Computed values

HSE06 ΔSCF on r²SCAN+rVV10 geometries run on unpassivated silicon (100) in the p(2×2) tilted-dimer structure, Cl atom (bonded to Zr; one of 2 alike) of intact adsorbed ZrCl4, adsorbed at a surface density of 0.85 × 10¹⁴ per cm² (remark: not checked against measurements; partly dissociated, with a bond stretched by over 18%; at best metastable, as a reacted form is lower) finished: core-level Cl 2p3/2 binding-energy shift (relative to Cl bonded to Zr in gaseous ZrCl4) = -2.93 eV
PBEsol ΔSCF on r²SCAN+rVV10 geometries run on F/a-Al2O3 at 7.2 F atoms nm⁻², Cl atom (bonded to B, and to Al of the surface; Cl-B 1.88 Å, Cl-surface Al 2.59 Å) of intact adsorbed BCl3, adsorbed at a surface density of 0.90 × 10¹⁴ per cm² (remark: not checked against measurements; one small patch, and a learned potential made the glass; the surface is metastable, as it has a lower form; partly dissociated, with a bond stretched by over 18%; at best metastable, as a reacted form is lower; a bond of the surface opens) finished: core-level Cl 2p3/2 binding-energy shift (relative to Cl bonded to B in gaseous BCl3) = -0.87 eV
RPBE ΔSCF on r²SCAN+rVV10 geometries run on pristine NiAl(110), Cl atom (bonded to B, and to Al of the surface; one of 2 alike) of intact adsorbed BCl3, adsorbed at a surface density of 1.08 × 10¹⁴ per cm² (remark: not checked against measurements) finished: core-level Cl 2p3/2 binding-energy shift (relative to Cl bonded to B in gaseous BCl3, after adding the adsorbate-free surface's work function) = -3.09 eV
HSE06 ΔSCF on r²SCAN+rVV10 geometries run on α-cristobalite SiO2(101) with 4.9 single silanols per nm², Cl atom (in Cl2HHfO; bonded to Hf; one of 2 alike) of the adsorbed product of the step O-HfCl3* + H2O → O-HfCl2(OH)* + HCl (earlier: HfCl4 binds at O-H and loses Cl as HCl), coverage 0.61 per nm² (remark: not checked against measurements; the product may have lower forms) finished: core-level Cl 2p3/2 binding-energy shift (relative to Cl bonded to Hf in gaseous HfCl4) = -1.20 eV